Calculated properties

Within r²SCAN, interstitial H near the interface of SiO2 on relaxed Si0.25Ge0.75(001) (0.6-Å depth in Si0.25Ge0.75 relative to interface 2, 2 Si first neighbours at q = +1 versus 1 at q = -1) (remark: one site in one model; its rebonding leaves an atom further out short of a bond; the same calculation in HSE06 missed its lab check) is found to have a +1/-1 CTL relative to the Si0.25Ge0.75 VBM of 0.06 eV.